Calculated properties

r2SCAN+rVV10 gives VS₂ in C2/m, no. 12 an electric field gradient (EFG) Vzz at vanadium nuclei of -5.14 ×10²¹ V/m², an EFG asymmetry (V) of 0.02, a magnitude of CQ(V) of 6.47 MHz and a highest V NQR frequency of 1.39 MHz.